First-principles data

compound; system; method; remark; ⟨ICOHP⟩ of O–Al bonds for an added O atom bound to 3 Al with at least one of them over 0.6 Å higher than itself [eV]; mean oxygen–aluminum bond order from ICOBI for added oxygen that is 3-fold coordinated by aluminum and sits over 0.6 Å below at least one of those atoms
bare NiAl(110) following oxygen adsorption, 13.0 × 10¹⁴ cm⁻² O added; periodic surface cell, 0.92 nm² in area; r2SCAN+rVV10; "a rebuilt layer, which a real surface needn't reach; from a provisional projection; r2SCAN+rVV10's magnetism here may be an artefact"; -5.37; 0.50